(101) face of alpha-cristobalite SiO$_{2}$ carrying 4.9 hydroxyls per square nanometre as single silanols, surface O atom (bonded to Si, and to Mo of the adsorbate; 0.1 Å above the adsorbate-free surface's top heavy atom) beside the adsorbed product of the step O-H* + MoOCl4 → O-MoOCl3* + HCl, coverage 0.61 per nm² / HSE06 ΔSCF on r2SCAN+rVV10 geometries (remark: its lab check passed, but had no case like this; the product may have lower forms) / O 1s XPS peak position on a binding-energy scale zeroed at the adsorbate-free surface's vacuum level and calibrated with one measured line: 538.12 eV / O 1s binding energy shift relative to the substrate peak: 0.17 eV
a-Al$_{2}$O$_{3}$ functionalized with OH at 7.2 groups/nm², surface O atom (bonded to H and Al, and to Si of the adsorbate; 0.1 Å below the adsorbate-free surface's top heavy atom) beside intact adsorbed SiCl4, coverage 0.90 per nm² / PBEsol ΔSCF on r2SCAN+rVV10 geometries (remark: its lab check passed, but had no case like this; one small patch, and a learned potential made the glass; the surface is metastable, as it has a lower form; a bond of the surface opens) / O 1s XPS peak position on a binding-energy scale zeroed at the adsorbate-free surface's vacuum level and calibrated with one measured line: 538.70 eV / O 1s binding energy shift relative to the substrate peak: 2.66 eV